{"compound": "Ba3CoPtO6", "space_group": "#15", "method": "r2SCAN", "maximum local spin moment [μB]": 2.650}
{"compound": "LiVF4", "space_group": "I41/a", "system": "spins ferromagnetic", "method": "PBEsol", "maximum local spin moment [μB]": 1.583}